First-principles data

Within r2SCAN with HSE06 band edges, the point defect Mo(Y) in Y2MoO3(SeO3)3 (space group P-1, no. 2) (site 2i at 0.2 0.18 0.17) is found to have a zero-phonon line (ZPL) for electron capture at q = +2 of 2.74 eV, a lattice relaxation energy for electron capture by the +2 charge state of 0.70 eV, a mean phonon energy ħω for electron capture at q = +2 of 77 meV, a S (Huang–Rhys, lower bound) for e⁻ capture at q = +2 of 9.2, a classical activation energy for non-radiative electron capture by a centre of charge +2 of 1.48 eV and a peak emission energy E_em for electron capture at charge +2 (if radiative) of 2.04 eV.